## HfNb3WC5 (R3m), +1% biaxial strain in the (0001) plane
DFT (r2SCAN) results
average DOS within approximately ±0.2 eV of the Fermi level: 0.290 states/eV per atom

## TaVN₂ (P3m1, No. 156)
LAK results
average DOS within approximately ±0.2 eV of the Fermi level: 0.286 states/eV per atom
average band velocity magnitude at EF: 3.148 10⁵ m/s

## dinickel germanide (Ni₂Ge) (P6₃/mmc, No. 194), under an applied pressure of 10 GPa
DFT-LDA results
average DOS within approximately ±0.2 eV of the Fermi level: 0.556 states/eV per atom

## C₂Si₃ (Imm2, No. 44)
DFT (PBEsol) results
average DOS within approximately ±0.2 eV of the Fermi level: 0.311 states/eV per atom

## Cu3Se2 (Cmm2)
SCAN results
average DOS within approximately ±0.2 eV of the Fermi level: 0.837 states/eV per atom

## Ba₂BiNbO₆ (P4/mmm, No. 123), under an applied pressure of 5 GPa
DFT (r2SCAN) results
average DOS within approximately ±0.2 eV of the Fermi level: 0.128 states/eV per atom

## Pd3Au3Ge2 (R-3m), at 4 GPa
DFT (r2SCAN) results
average DOS within approximately ±0.2 eV of the Fermi level: 0.369 states/eV per atom

## AuAg (P6₃/mmc, No. 194), in the unit cell of AuSn
LAK results
average DOS within approximately ±0.2 eV of the Fermi level: 0.274 states/eV per atom
average band velocity magnitude at EF: 9.501 10⁵ m/s

## WSiC₂ (P6₃mc, No. 186)
DFT (PBE) results
average DOS within approximately ±0.2 eV of the Fermi level: 0.473 states/eV per atom

## FePtPdNi (Pmmm), +1.5% biaxial strain in the (010) plane
DFT (PBEsol) results
average DOS within approximately ±0.2 eV of the Fermi level: 0.908 states/eV per atom
average band velocity magnitude at EF: 3.165 10⁵ m/s
spin polarisation near the Fermi level: -56.30 %
maximum spin magnetic moment on a single atom: 3.131 μB
ΔE vs. the undeformed cell: 4.770 meV/atom
average in-plane stress (σxx + σyy)/2 (tensile > 0): 3.822 GPa

## Ge3Si2C (Imm2)
PBE+D3(BJ) results
average DOS within approximately ±0.2 eV of the Fermi level: 0.086 states/eV per atom

## ZrSnSe3Te, sheet
DFT (PBEsol) results
remark: doubtful
average DOS within approximately ±0.2 eV of the Fermi level: 0.178 states/eV per atom

## LaAu₃SiAl (P2/m, No. 10)
DFT (PBE) results
average DOS within approximately ±0.2 eV of the Fermi level: 0.375 states/eV per atom

## Si₂GeSn (P3m1, No. 156), (11-20) in-plane biaxial strain of +2.4%
DFT (r2SCAN) results
average DOS within approximately ±0.2 eV of the Fermi level: 0.182 states/eV per atom
ΔE vs. the undeformed cell: 11.02 meV/atom
average in-plane stress (σxx + σyy)/2 (tensile > 0): 3.202 GPa

## Ta₂TiSi₆ (C222, No. 21)
optB86b-vdW results
average DOS within approximately ±0.2 eV of the Fermi level: 0.245 states/eV per atom

## CuCrTe2 (P-4m2), +1% uniaxial strain along [100]
DFT-LDA results
average DOS within approximately ±0.2 eV of the Fermi level: 0.481 states/eV per atom
spin polarisation near the Fermi level: 99.74 %
maximum spin magnetic moment on a single atom: 3.531 μB

## NdFeO3 (Pm-3m), at 10 GPa
DFT (PBE) results
remark: not the ground state
average DOS within approximately ±0.2 eV of the Fermi level: 2.261 states/eV per atom
spin polarisation near the Fermi level: 43.96 %
maximum spin magnetic moment on a single atom: 3.038 μB
experimental value: NdFeO3 (orthorhombic perovskite, Pnma) at ambient pressure: ordered moment = 4.57 μB (powder, for Fe, neutron diffraction)

## Sr₂TiRuO₆ (P4/mmm, No. 123)
DFT (r2SCAN) results
average DOS within approximately ±0.2 eV of the Fermi level: 0.127 states/eV per atom

## Sn₂Si₃Ge₅ (Cm, No. 8), (100) plane strained biaxially by +2.4%, remaining dimensions unchanged
DFT (PBE) results
remark: doubtful
average DOS within approximately ±0.2 eV of the Fermi level: 0.023 states/eV per atom

## AgCu₂In (F-43m, No. 216), under an applied pressure of 8 GPa
DFT-LDA results
average DOS within approximately ±0.2 eV of the Fermi level: 0.259 states/eV per atom
average band velocity magnitude at EF: 13.06 10⁵ m/s

## hexagonal molybdenum monophosphide
DFT (PBEsol) results
average DOS within approximately ±0.2 eV of the Fermi level: 0.384 states/eV per atom
average band velocity magnitude at EF: 6.316 10⁵ m/s
G_VRH: 145.7 GPa
Hill-averaged Young's modulus: 363.0 GPa
C11: 366.1 GPa
C12: 131.4 GPa

## Hf₃Zr₂C₄N (Cm, No. 8), (100) plane strained biaxially by -3%, remaining dimensions unchanged
DFT (PBE) results
average DOS within approximately ±0.2 eV of the Fermi level: 0.155 states/eV per atom

## body-centered cubic elemental rubidium
DFT-LDA results
average DOS within approximately ±0.2 eV of the Fermi level: 0.899 states/eV per atom
average band velocity magnitude at EF: 7.230 10⁵ m/s

## L12 PdCu3 (Pm-3m)
WC results
average DOS within approximately ±0.2 eV of the Fermi level: 0.379 states/eV per atom
average band velocity magnitude at EF: 6.916 10⁵ m/s